Q: What does optB86b-vdW give for L12-ordered AgCu₃?
A: The formation energy is 0.08 eV per atom.

Q: What does DFT-PBEsol give for orthorhombic NbTaCuSb₃ in I2₁2₁2₁, #24?
A: The formation energy is -0.17 eV per atom.

Task: estimate the PET-OMAD-S (machine-learned potential) result for monoclinic CdAg₂S₂ in P2₁/c, #14.
Answer: formation energy -0.19 eV per atom

Q: What does PET-OMat-S (machine-learned potential) give for cubic LiRh₇ in Fm3̄m, #225?
A: The formation energy is -0.05 eV per atom.

Task: estimate the hybrid DFT (HSE06) result for trigonal CaSrNI in P3̄m1, #164 (P3m1 ordering, 50% unlike pairs).
Answer: formation energy -1.22 eV per atom

Q: What does hybrid DFT (HSE06) give for CaC₂-II in C2/c, #15?
A: The formation energy is -0.06 eV per atom.
In experiments on CaC2 (I4/mmm), the formation enthalpy is -62.7 kJ/mol (298 K).

Task: estimate the mBEEF result for FePd5Sb in P4/mmm (remark: doubtful: it includes the strain energy of another functional's geometry).
Answer: formation energy -0.39 eV per atom

Task: estimate the optB88-vdW result for IrAlO4 in I41md (remark: doubtful: it includes the strain energy of another functional's geometry).
Answer: formation energy -2.09 eV per atom